Simulation summary

At the scalar-relativistic LDA level, an isolated Mn⁰–Pd⁰ atom pair (lowest electronic state found, relative to the separate atoms) (remark: not checked against measurements) shows a V(r = 0.6 Å) of 1002.6 eV, a V(r = 0.7 Å) of 546.3 eV, a V(r = 0.8 Å) of 311.9 eV, a V(r = 0.9 Å) of 185.4 eV, a V(r = 1 Å) of 112.3 eV and a V(r = 1.1 Å) of 68.14 eV. At the scalar-relativistic ωB97M-V level, an isolated Sc⁰–Sb⁰ atom pair (lowest electronic state found, relative to the separate atoms) (remark: not checked against measurements) shows a V(r = 1.2 Å) of 78.22 eV, a V(r = 1.3 Å) of 52.95 eV, a V(r = 1.4 Å) of 35.63 eV, a V(r = 1.5 Å) of 23.97 eV, a V(r = 1.6 Å) of 16.05 eV and a V(r = 1.8 Å) of 6.496 eV. According to scalar-relativistic ωB97M-V, an isolated pair of neutral Li and Nb atoms (lowest electronic state found, relative to the separate atoms) (remark: not checked against measurements) has a V(r = 0.35 Å) of 780.4 eV, a V(r = 0.4 Å) of 559.3 eV, a V(r = 0.45 Å) of 406.6 eV, a V(r = 0.5 Å) of 300.4 eV, a V(r = 0.6 Å) of 172.9 eV and a V(r = 0.7 Å) of 105.8 eV. According to scalar-relativistic LDA, an isolated Br⁰–Tc⁰ atom pair (lowest electronic state found, relative to the separate atoms) (remark: not checked against measurements) has a V(r = 0.3 Å) of 9349.3 eV, a V(r = 0.35 Å) of 6229.4 eV, a V(r = 0.4 Å) of 4359.0 eV, a V(r = 0.45 Å) of 3163.0 eV, a V(r = 0.5 Å) of 2258.7 eV and a V(r = 0.6 Å) of 1211.4 eV.